DFT results

Crystal; Symmetry; Case; Functional; Remark; Result
α-cristobalite SiO₂(101) with 4.9 Q3 silanols (single Si-OH) per nm²; -; "reaction O-Si(OEt)3* + O3 → O-Si(OEt)2(OCHMe-OOOH)* (oxidant's insertion; following O-H* + Si(OEt)4 → O-Si(OEt)3* + EtOH; the grafted Si is bonded to one O of the surface), 1.63 nm² surface cell"; transition-state theory on r2SCAN+rVV10; "not checked against measurements; one determinant describes ozone poorly"; "log10 of the rate of crossing the barrier in s⁻¹ (from the gas at 1 Torr, per free site, 100 °C) 1.8; log10 of the rate of crossing the barrier in s⁻¹ (from the gas at 1 Torr, per free site, 200 °C) 1.9; log10 of the rate of crossing the barrier in s⁻¹ (from the gas at 1 Torr, per free site, 300 °C) 2.0; log10 of the rate of crossing the barrier in s⁻¹ (from the gas at 1 Torr, per free site, 400 °C) 2.2; log10 of the rate constant of crossing the barrier in s⁻¹ (from the adsorbed state, 100 °C) 7.3; log10 of the rate constant of crossing the barrier in s⁻¹ (from the adsorbed state, 200 °C) 8.3"
monoclinic HfO₂; P2₁/c; Mg–Nb defect pair (Mg_Hf–Nb_Hf), charge 0, spin 1/2, about C1 symmetry, nucleus: Hf with 7 O at 2.03 to 2.23 Å, 2.17 Å from the atom with the most spin; HSE06; this charge is never the stable one; "net spin on the atom (in its Voronoi cell) -0.011 electrons; net s spin on the atom (in its PAW sphere) -0.001 electrons; net p spin on the atom (in its PAW sphere) -0.001 electrons; net d spin on the atom (in its PAW sphere) -0.012 electrons"